First-principles data

DFT (r2SCAN) gives ZrNiGa (P-62m, no. 189) a formation energy per atom of -0.70 eV atom⁻¹. hybrid DFT (HSE06) gives the (0001) surface of Ag8Cu (R-3) (20.8 Å film) a WF of 4.21 eV. DFT (PBEsol) gives a (010) slab of Na₄TlI₅ (Immm, no. 71) (6.6 Å thin film) an EA of 2.08 eV. hybrid DFT (HSE06) gives an arsenic substitutional on selenium (site 2 of 2) in a sheet of ordered MoS₀.₅SeTe₀.₅ (on 1 of 12 sublattice sites) (remark: doubtful) a WF of 5.03 eV. DFT (PBEsol) predicts that In4Bi3Sb (I4mm) has a volume of 28.9 Å³ per atom. vdW-DF-C09 gives a neutral vacant titanium site (site 2 of 2) in Ti₃InS₆ (P-3m1, no. 164) (pure-element reservoirs, 30-atom supercell) (remark: doubtful: it includes the strain energy of another functional's geometry) a defect formation energy of 4.13 eV. DFT (PBEsol) predicts that a (101) slab of VW₂Cr₃ (P4/mmm, no. 123) (11.2 Å thin film) has a WF of 4.08 eV. hybrid DFT (HSE06) gives a (001) slab of ordered Cd₀.₈Hg₀.₂O (I4/m, no. 87) (4.7 Å thin film) (remark: doubtful) a computed E_g (direct) of 1.374 eV. r2SCAN+SOC predicts that the (010) surface of Sc3Te2S2 (C2/m) (9.4 Å film) (remark: doubtful: it includes the strain energy of another functional's geometry) has a specific surface energy of 0.74 J m⁻². DFT (r2SCAN) gives the (11-20) surface of Sc4Pd2NiZn (R-3m) (6.9 Å film) a WF of 3.54 eV. HSEsol gives a sheet of MoReS4 (Pm) (1 layer) a CBM effective mass of 1.11 mₑ. MACE-MPA-0 (machine-learned potential) gives a neutral Eu vacancy in EuHg (Pm-3m) (32-atom cell, Hg-rich) a defect formation energy of 0.58 eV.